Relaxed structures from a DFT study of interstitial Zn in GaAl7N8 (Cm)

They can include metastable forms and reference structures, such as a clean host or a free molecule. Learned potentials proposed many of the starting structures, and made any amorphous part.

A periodic cell (Al28Ga4N32Zn, charge -1, atomic moments summing to 0.6 μB), relaxed in r2SCAN with forces of up to 0.15 eV/Å left:
65
Lattice="-5.0094 -6.2314 -5.3961 5.0094 -6.2314 5.3961 -5.0098 -6.2314 5.3975" pbc="T T T"
Al -5.01 -7.809 -2.669
Al -7.515 -9.377 -1.792
N -4.349 -9.379 -1.84
Al -2.474 -9.377 -1.797
N -4.403 -6.252 -1.775
Al -2.521 -6.243 -1.785
Al -2.516 -3.143 -1.808
Zn -9.17 -11.712 -0.448
N -1.897 -9.389 0.018
N -6.868 -9.295 -0.047
Ga -4.965 -9.328 -0.029
Al 0.02 -9.29 0.032
N -1.964 -6.257 0.013
Al -5.001 -6.245 -0.004
Ga -0.019 -6.214 -0.011
N -1.944 -3.144 0.002
Al -0.025 -3.123 -0.005
Ga -0.701 -12.652 0.711
Al -2.566 -10.922 0.94
N -4.382 -7.772 0.905
Al -2.505 -7.817 0.908
N 0.629 -7.755 0.887
Al -2.528 -4.701 0.897
N 0.611 -4.647 0.881
N -4.472 -10.903 0.958
Al -7.266 -10.821 0.972
N 0.625 -1.732 0.98
N 0.963 -10.48 1.067
Al -0.021 -10.981 2.595
N -1.953 -14.066 2.698
N -6.938 -14.029 2.731
Al -5.065 -14.049 2.744
N -1.977 -10.884 2.747
N -1.845 -7.866 2.666
Al -4.989 -7.771 2.693
Al 0.026 -7.84 2.656
Al 0.021 -4.656 2.654
N -1.847 -4.628 2.654
N -6.833 -10.933 2.788
Al -4.971 -10.904 2.752
N -4.143 -6.211 3.206
N 0.605 -9.376 3.547
Al -2.288 -6.256 3.479
N 0.515 -6.244 3.51
N -4.425 -15.618 3.608
N -4.385 -12.494 3.556
Al -2.495 -12.482 3.597
N -4.432 -9.318 3.607
Al -2.541 -9.338 3.608
Al 2.433 -6.27 3.557
Ga -0.086 -9.393 5.329
N -1.896 -12.47 5.394
N -2.007 -9.351 5.396
N 2.431 -6.371 5.404
Al 0.179 -6.271 5.395
N -1.88 -6.219 5.379
Al -2.493 -14.031 6.284
Al -2.521 -10.921 6.279
N 0.592 -10.924 6.252
Al -2.514 -7.779 6.305
Al 2.274 -7.961 6.352
N 0.433 -7.876 6.372
Al -0.007 -10.914 8.011
N -1.896 -14.035 8.091
N -1.907 -10.945 8.087
